Formula & Symmetry & System & Method & Remark & Result \\
\hline
single Cu adatom at an Sn-substituted A-type step of Cu(111), with every second edge atom replaced by Sn & - & - & transition-state theory on r²SCAN+rVV10 & this method missed its lab check on barriers; the adatom is metastable, as it's lower once it enters or rearranges the surface; the added element's arrangement is assumed; only a scale, as the barrier is under 3 kT & Γ$_{hop}$ per path on the terrace at 25 °C 1.2e+11 s⁻¹; Γ$_{hop}$ per path on the terrace at 100 °C 2.2e+11 s⁻¹; Γ$_{hop}$ per path on the terrace at 250 °C 4.1e+11 s⁻¹; Γ$_{hop}$ per path on the terrace at 400 °C 5.8e+11 s⁻¹ \\
zinc-blende BP & F-43m & C on B's site, charge +1, no free-carrier scattering & r²SCAN + T-matrix and Boltzmann transport & this method missed its lab check on dopants that give free carriers & defect density threshold for 10% suppression of κ$_{ph}$ at T = 300 K 2.1e+20 cm⁻³ \\
Ru & P63/mmc & cleavage through a sheet of Ca on Ru sites in the (0001) plane, 3.95 Ca per nm² or 1 per 4 primitive cells of the plane, neutral cell, cut between atomic planes 2.13 Å apart & RPBE on rescaled r²SCAN geometries & the same calculation in r2SCAN missed its lab check & change in relaxed work of separation per Ca atom (bulk-to-surface segregation energy, negative if embrittling) -3.43 eV; relative shift of the relaxed separation work from the pure-crystal value -43.5 % \\
lanthanum-doped HfO$_2$ in the polar Pca2_1 phase, La on 6.25% of cation sites with compensating V_O on 1.56% of O sites & - & (111) film at -3% biaxial strain, one quasi-random Hf30La2O63 cell, single domain, axis 1 the long one and 3 along the polarization as counted from fluorite & GGA-PBEsol & not checked against measurements & piezoelectric tensor element e33 -1.77 C/m²; piezoelectric tensor element e31 -0.97 C/m²; piezoelectric tensor element e32 -1.67 C/m²; piezoelectric tensor element e15 0.02 C/m²; piezoelectric tensor element e24 0.82 C/m² \\
Cl adsorbed on clean Al(111), coverage 14.5 nm⁻² & - & removal of one surface atom as AlCl(g), 0.83 nm² cell & r²SCAN+rVV10 & not checked against measurements; a rebuilt layer, which a real surface needn't reach; an upper bound & removal energy at the easiest site found, with any ligands taken from the surface 2.60 eV \\
loss of one Cl atom from adsorbed Al(CH$_3$)$_2$Cl to the Ni(111) surface, leaving Al(CH$_3$)$_2$* and Cl* & - & - & harmonic transition-state theory on optB88-vdW//rev-vdW-DF2 & the same calculation in rev-vdW-DF2 missed its lab check on barriers; a bond is so stretched that an adsorbate may be little more than its pieces; a pose with a barely broken bond is lower; the path may not begin at the reactant's pose; it probably has a faster way to split & log10 k$_{fwd}$ (s⁻¹) at 200 °C 12.2; log10 k$_{fwd}$ (s⁻¹) at 300 °C 12.2; log10 k$_{fwd}$ (s⁻¹) at 400 °C 12.2 \\
amorphous-phase InGaZnO$_4$ & - & O atom (bonded to 3 In; 2.80 Å from the defect) at an O vacancy (charge +2; the missing O was bonded to 3 In and 1 Ga; nearest metals Ga at 2.2 Å, In at 2.2 Å, In at 2.3 Å, In at 2.6 Å and Ga at 3.4 Å) & r²SCAN & not checked against measurements; a learned potential made the glass; without the cell's charged background, about 0.2 eV higher per unit of positive charge; with the core hole its sign may differ & O 1s XPS binding energy shift (initial-state approximation) referenced to the mean of all O sites in the defect-free film 0.08 eV; change in the atom's initial-state O 1s binding energy on introducing the defect 0.36 eV \\
bixbyite Y$_2$O$_3$ & - & $\mathrm{Si_{Y}}$, charge -1, C1 symmetry & HSE06 at r²SCAN's lattice & - & mean separation of the defect's silicon atom from 3 neighbouring oxygen atoms 1.699 Å \\
rock salt Al0.67Sc0.33N with Ga on 50% of the cation sites & - & stress-free, one quasi-random Ga24Sc16Al8N48 cell & GGA-PBEsol & - & a 4.290 Å \\
clean Mo(110) & - & tetrakis(dimethylamido)molybdenum adsorbed on a full inhibitor layer of aniline (bound by aniline → C6H6N* + ½ H2; 2.6 per nm²), 1.54 nm² cell, gas at 10 Pa & transition-state theory on rev-vdW-DF2//r²SCAN+rVV10 & not checked against measurements; with estimated vibrations & log10(equilibrium coverage) of the molecularly adsorbed species at 250 °C, as a fraction of sites and with reactions neglected -9.2 \\
Cl(ads) on Rh(111) with an existing CO coverage of 7.9 nm⁻² & - & 1.01 nm² cell & rev-vdW-DF2 & this method missed its lab check on clean surfaces & binding energy to the surface (negative if bound) -2.94 eV; shift in adsorption energy vs. the clean surface (positive if weaker) 0.66 eV \\
reaction 3 Rh(Me-amd)(CO)2(g) + 4 SiH3CH3(g) → Rh3Si4(s) + 3 HMe-amd(g) + 2 C2H4(g) + 6 CO(g) + 13/2 H2(g) & - & HMe-amd: N,N'-dimethylacetamidine, Me-amd: N,N'-dimethylacetamidinate & RPBE//rev-vdW-DF2 & this method missed its lab check, putting depositions too far uphill & ΔE$_{rxn}$ (electronic) 1.56 eV; Δ$_r$G at 200 °C, p$_i$ = 1 bar for every gas -5.05 eV; Δ$_r$G at 300 °C, p$_i$ = 1 bar for every gas -6.30 eV; Δ$_r$G at 400 °C, p$_i$ = 1 bar for every gas -7.54 eV \\